Bi2InSr [#123], (111) surface plane / r²SCAN+rVV10 / work function: 3.96 eV
GaZn [#63], (041) surface plane / r²SCAN / work function: 4.18 eV
fcc rhodium monohydride, ISPIN = 1 / r²SCAN / shear modulus: 48.8 GPa / Young's modulus: 137 GPa
Al5C3N [P63/mmc] / a fit to the RPA's screening (on r²SCAN's bands) / inverse range of the screening: 1.33 Å⁻¹
Cs2Ti5O11 [C2/m] / r²SCAN / formation energy: -3.13 eV/atom
BeHg3Se4 [#121], Cu at an interstitial site (Cu_i) / r²SCAN+rVV10 / volume that one added Cu atom takes up: 19.1 Å³ / change of the cell's net moment with one Cu atom added: 0.00 μB
Sc5N4 [#166] / r²SCAN+rVV10 / bulk modulus: 157 GPa
Y5Te3 [#62] / r²SCAN / volume: 27.8 Å³/atom
Ti7Se [#225] / r²SCAN / net magnetic moment: 0.00 μB/atom
Sn3Li4O8 [#166] / r²SCAN / shear modulus: 46 GPa / Young's modulus: 119 GPa
ScMnBi2O6 [#15] / r²SCAN / elongation of the equilibrium shape: 1.13 / flatness of the equilibrium shape: 1 / share of the equilibrium shape on its main form of face: 39 % / mean surface energy of the equilibrium shape: 0.90 J/m² / formation energy of a 5 nm particle: -2.005 eV per atom / sphericity of the equilibrium shape: 0.928
TlPO3 [P-421c] / derived from a search for surface states (r²SCAN) / share of the crystal's semilocal gap that the face keeps: 99 %
Pt3TiSc2 [#123] / GGA-PBEsol / bulk modulus: 159 GPa
BaSi4O9 [P321], interstitial Fe / r²SCAN, against HSE06's band edges / defect's donor level, below the conduction-band bottom: 1.04 eV / defect's acceptor level, above the valence-band top: 5.55 eV / defect's deepest level, from the nearer band edge: 3.01 eV
Ag3SiS4 [#121], neutral Ag-site vacancy (VAg) / r²SCAN+rVV10 / change of the net moment by a vacancy: 0.00 μB
CaS3O10 [P21/c] / r²SCAN / formation energy: -1.71 eV/atom
Sr3Sb2O [#63] / r²SCAN+rVV10 / formation energy: -1.72 eV/atom
LiSbSe2 [#141] / r²SCAN+rVV10 / density: 5.24 g/cm³ / energy above competing phases: 2 meV/atom / cohesive energy: 3.17 eV/atom / states at Fermi level: 0.03 per eV per atom
IrLa2Ge [#11], (20-1) surface plane / r²SCAN / surface energy: 0.81 J/m2
Ge4SeS3 [#2], B-on-Ge substitution (BGe) / r²SCAN+rVV10, against HSE06's band edges / defect's donor level, below the conduction-band bottom: 0.57 eV / defect's acceptor level, above the valence-band top: 1.06 eV / defect's deepest level, from the nearer band edge: 0.57 eV
Ta4Ru [R-3m] / r²SCAN / net magnetic moment: 0.00 μB/atom
CaGe4O9 [#5] / DD-r²SCANH with spin-orbit coupling / excess of the least direct gap over the band gap by DD-r2SCANH: 0.00 eV
NbB3 [#15] / r²SCAN / volume: 8.7 Å³/atom
wolframite-type scandium orthotantalate / derived from HSE06, and from the study of self-trapping (r²SCAN, with the carrier's self-interaction removed), with any spin-orbit correction / calculated band gap, with any spin-orbit shift, less the depth of the self-trapped electron's level: 4.61 eV